Q: What does hybrid DFT (HSE06) give for Zn2As2O7 (C2/c)?
A: The calculated electronic band gap is 4.20 eV.

Task: estimate the hybrid DFT (HSE06) result for layered perovskite Nd2Ti2O7 (remark: 4f levels left out).
Answer: calculated electronic band gap 4.55 eV